According to r2SCAN+rVV10, NaZn2GaTe4 (space group I-42m) has a magnetic moment per atom of 0.00 μ_B/atom.
At the DFT (r2SCAN) level, tetragonal Nd4Ti4O9Se5 (space group P4/mmm) shows an electronic dielectric constant of 7.42, a lowest optical phonon frequency of -76 cm⁻¹, a frequency of the highest optical mode at the Γ point (LO–TO splitting included) of 1016 cm⁻¹, a largest principal refractive index of 2.92 and a largest principal value of Z*(Ti) of 9.70 e.
According to DFT (PBEsol), tetragonal Ca2Cd5Si (space group P4/mmm) has a volume of 22.4 Å³ per atom.
At the the Bethe-Salpeter equation (on r2SCAN's bands) level, monoclinic Rb2Ti2O5 (space group C2/m) (gap: G0W0) shows a S1 exciton binding energy (BSE) of 1.531 eV, a first bright exciton energy above S1 of 0.000 meV, an energy of the first non-dark singlet exciton relative to the lowest singlet of 0.000 meV, a total oscillator strength of the lowest bright exciton of 0.14 per nm³, an oscillator strength f of the lowest-energy bright exciton, maximized over light polarization of 0.4 per nm³ and a ΔEST of 44.4 meV.
At the DFT (r2SCAN) level, monoclinic BeCN2 (space group Pc) shows a mass per unit volume of 2.19 g/cm^3 and a cohesive energy of the solid of 5.84 eV per atom.
At the r2SCAN+rVV10 level, trigonal TaNbS4 (space group P-3m1) shows a flat-surface solar absorptance of 56 %, a plasmonic figure of merit −ε′/ε″ at 633 nm of 0.10 and a reflectivity at 633 nm of 44 %.
At the DFT (PBE) level, Mg2Zr3Bi3 (space group P63/mcm) shows a calculated E_gap of 0.00 eV.
At the linear response in PBEsol level, tetragonal Li2SnGe (space group P4/mmm) shows a λ of 0.60.
At the r2SCAN+D4 level, trigonal Li3LuBi2S6 (space group P-3m1) shows a mass per unit volume of 5.45 g/cm^3 and a ΔE vs. competing phases of 5 meV per atom.
At the G0W0 from r2SCAN (with r2SCAN's spin-orbit coupling added) level, orthorhombic Zn2GaO2(BO3) (space group Pbam) shows a calculated minimum direct band gap (G0W0+SOC) of 5.20 eV and a calculated Eg,dir − Eg (G0W0+SOC) of 0.08 eV.
At the r2SCAN+rVV10 level, Li2BaCdAs2 (space group P21/c) shows a volume of 22.5 Å³ per atom.
According to r2SCAN+rVV10, tetragonal RbAuP (space group P4_12_12) has a total (electronic + ionic) dielectric constant of 9.3.